Simulation summary

PW91 predicts that a (0001)-oriented slab of Re3Ni (around 9 angstroms thick, outermost nickel swapped out for cobalt) has a calculated energy band gap of 0.00 eV.
DFT (PBE) gives the (110) surface of MoCoSi (F-43m) (3.9 Å film) a specific surface energy of 2.09 J/m^2.
DFT (PBE) gives the (100) surface of PdNiGe2 (Pmn21) (5.3 Å film) a density of electronic states g(E) within roughly 0.2 eV on either side of the Fermi level of 0.443 states/eV per atom.
DFT (PBEsol) gives a (100)-oriented surface of MnP-type WP (t_film = 8.5 Å) a density of electronic states g(E) within roughly 0.2 eV on either side of the Fermi level of 0.546 states/eV per atom.
PBE+D3(BJ) predicts that LiCuHf2Se5 (Cmcm) has an a-axis length of 3.707 Å, a unit-cell parameter b of 12.74 Å, a unit cell dimension c of 16.15 Å, a density ρ of 7.162 g/cm³, an average nearest-neighbour interatomic distance of 2.564 Å and an average layer-to-layer distance of 6.370 Å.
DFT-LDA predicts that MoN (Amm2) (with -3% equibiaxial strain applied parallel to (10-10)) has a density of electronic states g(E) within roughly 0.4 eV on either side of the Fermi level of 0.512 states/eV per atom.
DFT (PBE) gives a (11-20)-oriented surface of CuPt-type InGaAs2 (t_film = 6.2 Å) an electron affinity of 4.49 eV.
PET-OMAD-S (machine-learned potential) gives a neutral vacancy on the Sn sublattice (VSn) in SnGe7 (I-42m) (32-atom supercell, Sn-rich conditions) a ΔEf of 2.23 eV.